Computed values

Crystal & Space group & Case & Theory & Remark & T for full site disorder (MLIP-based CE) [K] \\
\hline
BaAg$_{3}$Al$_{2}$ & Cmcm & pair: Ag Al & PET-MAD, in a cluster expansion on structures that the potential relaxed and DFT didn't & or higher & 4000 \\